KF in Fm-3m, on the r2SCAN structure by HSE06 (remark: on the structure from r²SCAN) → high-frequency dielectric constant 1.89; vs lab value: electronic permittivity 1.85 (square of refractive index)